crystal, space group, system, functional, remark, result
ordered PdIn0.75Al0.25, "P4/mmm, no. 123", "cadmium-for-indium substitution (next to 1 Al, 5 In and 8 Pd), 1/12 substitution", r2SCAN+SOC, -, density of states within about 0.4 eV of the Fermi energy 0.299 states/eV per atom
Mg3IrCu, Cmcm, "(110) surface, 8.6 Å film", r2SCAN+SOC, doubtful, density of states within about 0.2 eV of the Fermi energy 0.364 states/eV per atom
La3Bi2S, "P-3m1, no. 164", "selenium-for-sulfur substitution, 1/4 substitution", r2SCAN+SOC, -, density of states within about 0.4 eV of the Fermi energy 0.374 states/eV per atom
Si4C3Ge, "Pmc21, no. 26", "neutral silicon monovacancy (next to 3 C), 32-atom simulation cell, with respect to the elemental phases", DFT-HSE06, doubtful: it includes the strain energy of another functional's geometry, formation enthalpy 3.97 eV
CuAl2O4 spinel, -, -, DFT-r2SCAN, doubtful: the cell isn't fully relaxed, density of states within about 0.4 eV of the Fermi energy 0.357 states/eV per atom; spin polarization P close to the Fermi level -93.77 %; maximum spin magnetic moment on a single atom 0.690 μ_B
Pt4Au, "I4/m, no. 87", "(110) surface, 13.3 Å thick film", DFT-HSE06, -, calculated bandgap 0.00 eV
Zr6Ru2PtSi6, "Immm, no. 71", -, PET-OMAD-S (machine-learned potential), -, E_form -1.01 eV per atom
Li3VOF5, P1, "neutral Li vacancy (site 1 of 3), 30-atom cell", DD-RSH-CAM, -, calculated energy of the lowest unoccupied state relative to the highest occupied state 5.457 eV; net spin magnetization integrated over the cell 2 μ_B; maximum spin magnetic moment on a single atom 0.868 μ_B
AuSbTe2, Cmmm, "neutral Te-on-Sb antisite, 32-atom cell, from the pure elements", PET-OMAD-S (machine-learned potential), -, formation enthalpy -0.05 eV
Ta2PdSe6, "C2/m, no. 12", "neutral antisite tantalum on the palladium sublattice, 45-atom simulation cell, with respect to the elemental phases", rVV10, -, formation enthalpy 0.71 eV
infinite-layer SrCuO2, -, "silicon-for-copper substitution, 12.5% Si doping", DFT-PBEsol, -, density of states within about 0.4 eV of the Fermi energy 0.297 states/eV per atom
Pd13Sn2, "P-1, no. 2", -, HSEsol, -, calculated bandgap 0.00 eV